crystal, symmetry, method, mean Bader charge on scandium atoms [e], mean Bader charge on cobalt atoms [e], mean Bader charge on palladium atoms [e]
Sc5Co2Pd, I4/mcm, r2SCAN, 1.37, -2.01, -2.82